DFT results

With r2SCAN+D3(BJ), we obtain for rhombohedral As2BaO11V2 (space group R-3m) an electron band mass of 0.78 m_e.
Calculations on monoclinic CsLi2NaS4Sn2 (space group Cm) with PBEsol yield an electron band mass of 0.45 m_e.
With r2SCAN, we obtain for monoclinic CuNa5O4 (space group C2/m) an electron band mass of 1.42 m_e.
With PBEsol, we obtain for MgZn5S3Se3 (space group P3m1) an electron band mass of 0.15 m_e.
With SG4, we obtain for tetragonal F5GaK2 (space group P4/mmm) an electron band mass of 0.63 m_e.
With r2SCAN, we obtain for monoclinic SSe2TeZn4 (space group Cm) an electron band mass of 0.15 m_e.
With HSE06, we obtain for orthorhombic BaSSeSn (space group Pmm2) an electron band mass of 0.44 m_e.
With HSE06, we obtain for tetragonal BiCl2LaO2 (space group P4mm) an electron band mass of 0.33 m_e.
Calculations on monoclinic BrClCsHgI (space group P21/m) with PBEsol yield an electron band mass of 0.58 m_e.
With PBEsol+D3, we obtain for triclinic GaPS2Se2 (space group P1) an electron band mass of 0.94 m_e.
With PBEsol, we obtain for trigonal B3NP2 (space group P3m1) (remark: doubtful: the gap is so narrow that the bands may be inverted) an electron band mass of 0.47 m_e.
With LDA, we obtain for InAl4As4Sb (space group Imm2) an electron band mass of 0.09 m_e.
Calculations on GaNbO4 (space group F-43m) with PBEsol (remark: doubtful) yield an electron band mass of 0.89 m_e.
With optPBE-vdW, we obtain for hexagonal Al2SeTe (space group P-6m2) (remark: doubtful) an electron band mass of 0.19 m_e.
With LDA+U, we obtain for tetragonal BaO8SrW2 (space group I-4m2) an electron band mass of 1.00 m_e.
Calculations on orthorhombic Br5Ca2IK2 (space group Amm2) with PBEsol (remark: doubtful) yield an electron band mass of 0.35 m_e.